First-principles data

| Crystal | System | Functional | Remark | Result |
|---|---|---|---|---|
| α-quartz SiO2(10-10) slab with vicinal silanols at 7.6 per nm² | band of the O-H stretch of weakly hydrogen-bonded OH bonded to Si (3 modes per cell) at the reacting site before the step O-H* + HfCl4 → O-HfCl3* + HCl, lateral cell size 1.3 nm² | r2SCAN+rVV10 | - | mean length of the bonds involved in the stretch 0.971 Å; Cartesian force constant of the bonded pair projected onto the bond axis 45.7 eV/Å²; hydrogen-bonding distance r(H···O) 2.21 Å |
| bare Ge(100), with buckled dimers (p(2×2)) | band of the symmetric C-H stretch of CH3 bonded to N (the lower in wavenumber of 2 such; one mode per cell) at the reacting site after the step Hf(NEtMe)4 → Hf(NEtMe)3* + NEtMe*, 1.3 nm² cell | rev-vdW-DF2 | the product may have lower forms | mean length of the bonds involved in the stretch 1.110 Å |
| clean Mo(110) | band of the W-F stretch of F bonded to W (one mode per cell) at the reacting site before the step WF4* → WF3* + F* (earlier: WF6 dissociates at its bond to F, then the fragment gives F to the face), lateral cell size 1.1 nm² | r2SCAN+rVV10 | - | mean length of the bonds involved in the stretch 1.857 Å; Cartesian force constant of the bonded pair projected onto the bond axis 25.5 eV/Å² |
| hydroxylated alpha-Al2O3 (0001) carrying 15.3 × 10¹⁴ bridging OH/cm² | band of the C-H stretch of CH bonded to two C and Ru (the higher in wavenumber of 2 such; one mode per cell) at the reacting site after the step Ru(chd)(CO)3 → Ru(chd)(CO)2* + CO (chd = 1,3-cyclohexadiene), lateral cell size 1.4 nm² | r2SCAN+rVV10 | the product may have lower forms | mean length of the bonds involved in the stretch 1.086 Å; Cartesian force constant of the bonded pair projected onto the bond axis 32.4 eV/Å² |
| clean GaN(10-10) | band of the antisymmetric C-H stretch of CH3 bonded to Si (the 3rd highest in wavenumber of 3 such; 2 modes per cell) at the reacting site after the step SiMe3(NMe2) → SiMe3* + NMe2*, lateral cell size 1.0 nm² | DFT-PBEsol | the product may have lower forms | mean length of the bonds involved in the stretch 1.109 Å |
| bare Ru(0001) | band of the C-C stretch of CH bonded to two C and Ru (mixed with the bend of CH bonded to two C and Ru; the highest in wavenumber of 4 such; 4 modes per cell) at the reacting site after the step RuCp2 → C10H9Ru* + H* (RuCp2 dissociates at a C-H bond of a ring), 1.0 nm² cell | DFT-PBEsol | the product may have lower forms | mean length of the bonds involved in the stretch 1.432 Å |
| amorphous Si3N4 surface terminated with 4.3 NH2 and 4.3 NH groups per nm² | band of the symmetric N-H stretch of hydrogen-bonded NH2 bonded to Si (one mode per cell) at the reacting site after the step N-H* + Hf(NMe2)4 → N-Hf(NMe2)3* + HNMe2, lateral cell size 1.2 nm² | DFT-PBEsol | one small patch, and a learned potential made the glass; the product may have lower forms | mean length of the bonds involved in the stretch 1.019 Å |
| hydroxylated hexagonal La2O3(0001), with 10.0 OH per nm² | band of the O-H stretch of weakly hydrogen-bonded OH bonded to Hf and two La (one mode per cell) at the reacting site after the step O-HfCl3* + H2O → O-HfCl2(OH)* + HCl (earlier: HfCl4 binds at O-H and loses Cl as HCl), 1.2 nm² cell | DFT-PBEsol | one of several forms of this termination; the product may have lower forms | mean length of the bonds involved in the stretch 0.980 Å |